Computed values

With HSE06 + SOC, we obtain for n-type carriers in Ag3SbO4 (P4122, No. 91) a Seebeck coefficient at 600 K (doping 1e+18 per cm³) of -450 μV/K, a Seebeck coefficient at 600 K (doping 1e+19 per cm³) of -257 μV/K and a Seebeck coefficient at 600 K (doping 1e+20 per cm³) of -95 μV/K.